CaLa4S5 [I4/m, No. 87] was studied in r²SCAN+rVV10, where its magnitude of C_Q(La) equals 7.41 MHz and its highest NQR transition frequency for La equals 1.58 MHz.